r2SCAN run on monoclinic MgAg2Zn6 (C2/m) finished: calculated VBM–CBM gap = 0.00 eV
HSE06 run on orthorhombic MnV3Cr3Ru (Pmmm) (remark: doubtful: a missing or small moment may come from starting with too little spin, or none) finished: atomic volume = 11.9 Å³ per atom
SCAN+rVV10 run on cubic TaFe(110) slab (Pm-3m), thickness t = 10.7 Å (remark: doubtful: it includes the strain energy of another functional's geometry) finished: γ_surf = 2.98 J m⁻²
PBEsol+DMFT run on rhombohedral CoPdNi2 (R3m) finished: calculated VBM–CBM gap = 0.00 eV
PET-OMat-S (machine-learned potential) run on Pd2Cu7Al3 (Imm2) finished: ΔHf = -0.33 eV atom⁻¹
PBEsol run on BaCrO4 (Pnma) finished: calculated Eg^dir = 2.913 eV [measured: band gap = 2.63 eV]
r²SCAN+D3(BJ) run on ScSeCl (Pmmn), sheet, 2 layers finished: CBM depth below vacuum = 4.62 eV
r2SCAN run on tetragonal Ca3SnSe4 (P4/mmm) finished: ΔHf = -1.84 eV atom⁻¹
LDA run on tetragonal PuIn(110) slab (P4/mmm), thickness t = 13.2 Å finished: γ_surf = 1.18 J m⁻²
PBEsol run on Sr2Ni3 (P-3m1) finished: stiffness matrix element C33 = 50.70 GPa, stiffness matrix element C44 = 5.15 GPa, isotropic Poisson ratio (VRH) = 0.298
r2SCAN run on monoclinic KTlTe5 (Cm), Tl-site Hg, sublattice concentration 1/4 finished: cell parameter a = 10.94 Å, cell length b = 9.115 Å, c = 5.613 Å, average nearest-neighbor distance at the 9-coordinate dopant site = 3.570 Å, relative variation of the volume per atom = -1.534 %
HSEsol run on orthorhombic Ca6IrAg5 (Cmmm) finished: N(E) within ~0.4 eV of EF = 0.470 states/eV per atom
r²SCAN+rVV10 run on tetragonal ScMnS2 (P4/mmm) finished: magnetic moment per atom = 1.10 Bohr magnetons per atom
r2SCAN run on YNiCuSi2 (I-4m2), neutral Cu-on-Ni antisite, 25-atom cell finished: mean outward displacement of first-shell atoms from the defect site = 0.063 Å, maximum atomic displacement in the host lattice = 0.063 Å
MACE-MPA-0 (machine-learned potential) run on hexagonal Tl3BO3 (P63/m), B-site Zn, sublattice concentration 1/4 finished: energy of substitution = 3.81 eV
r2SCAN run on CaPtAl, thin film exposing the (100) face, roughly 7 Å in thickness, outermost Al sites occupied by Sn finished: calculated VBM–CBM gap = 0.00 eV
r2SCAN run on Ti3In2, thin film exposing the (10-11) face, ~8 Å thick ({411} of the parent cubic lattice), outermost In replaced by Cd (remark: doubtful) finished: WF = 4.05 eV
HSE06 run on 21R-SiC (R3m), Si-site In (site 5 of 7), with 14.3% indium finished: calculated HOMO-LUMO gap = 0.000 eV
PBEsol run on tetragonal MgAg2SiSe4 (I-42m) finished: calculated largest gap near EF = 0.709 eV, calculated HOMO-LUMO gap = 0.709 eV
HSE06 run on orthorhombic TcP3(010) slab (Pnma), thickness t = 4.6 Å finished: calculated VBM–CBM gap = 0.59 eV
HSE06 run on monoclinic GaAl2Sb3 (Cc), Ga-site Hg, sublattice concentration 1/6 finished: calculated largest gap near EF = 1.333 eV, calculated HOMO-LUMO gap = 0.000 eV
r²SCAN+SOC run on β-MoB (Cmcm), (100) surface, 7.8 Å film finished: N(E) within ~0.2 eV of EF = 0.592 states/eV per atom
r²SCAN+D3(BJ) run on chalcopyrite MgSiP2 (I-42d), Mg-site Sc, sublattice concentration 1/16 finished: energy of substitution = 0.22 eV
PBEsol run on HfAuIn (I4/mmm), (110) surface, 7.2 Å film finished: γ_surf = 1.26 J m⁻²
r2SCAN run on orthorhombic ScNbO4 (Pnc2), Nb-site Sb, sublattice concentration 1/8 finished: cell parameter a = 5.116 Å, cell length b = 4.809 Å, c = 5.689 Å, average nearest-neighbor distance at the 4-coordinate dopant site = 1.951 Å, relative variation of the volume per atom = -0.142 %
r2SCAN run on Ta3VPt8Ni4 (I222) finished: magnetic moment per atom = 0.07 Bohr magnetons per atom
r²SCAN+SOC run on γ-TiAl, Ti-site Si, sublattice concentration 1/16 finished: energy of substitution = 0.29 eV
r2SCAN run on monoclinic Ru5CuAl6 (C2/m), Al-site Si (next to 6 Al, 2 Cu and 6 Ru), sublattice concentration 1/12 finished: cell parameter a = 7.340 Å, cell length b = 12.46 Å, c = 4.189 Å, average nearest-neighbor distance at the 14-coordinate dopant site = 2.732 Å, relative variation of the volume per atom = -0.640 %
DD-PBE0 run on CsVN2 (I41/amd) finished: calculated VBM–CBM gap = 0.81 eV
PBEsol run on orthorhombic MnAu14Ge (Amm2), neutral Au-site vacancy (site 4 of 7), 32-atom supercell, referenced to the pure elements finished: ΔEf = 0.37 eV
r²SCAN+SOC run on monoclinic HfZr2TaS8 (C2/m) finished: N(E) within ~0.4 eV of EF = 0.287 states/eV per atom
HSE12s run on tetragonal InPO4(100) slab (I-4), thickness t = 5.2 Å finished: CBM depth below vacuum = 4.56 eV